{"formula": "Gd3Si5/CdS(0001) interface", "xc": "r2SCAN", "specific interface energy γi [J m⁻²]": -1.25}
{"formula": "Mo3Ge/Si(111) interface", "xc": "r2SCAN", "specific interface energy γi [J m⁻²]": 0.823}
{"formula": "NiSi2/InGaAs2(001) interface", "xc": "r2SCAN", "specific interface energy γi [J m⁻²]": 1.18}
{"formula": "TaSi2/InGaAs2(001) interface", "xc": "r2SCAN", "specific interface energy γi [J m⁻²]": 1.44}
{"formula": "Lu3Si5/InGaP2(001) interface", "xc": "r2SCAN", "specific interface energy γi [J m⁻²]": 0.0110}
{"formula": "Ru/GaSb(110) interface", "xc": "r2SCAN", "specific interface energy γi [J m⁻²]": 1.01}
{"formula": "La/Ge(110) interface", "xc": "r2SCAN", "specific interface energy γi [J m⁻²]": -4.13}
{"formula": "NbC on BP(001)", "xc": "r2SCAN", "specific interface energy γi [J m⁻²]": 1.44}